Computed values

Formula  Space group  Method  Remark  Energy of mixing from Co2CuAl and Co2AgAl in the I4/mmm structure [meV/atom]
AgAl2Co4Cu  Cmmm, #65  DFT (LDA)  doubtful: it includes the strain energy of another functional's geometry  8.739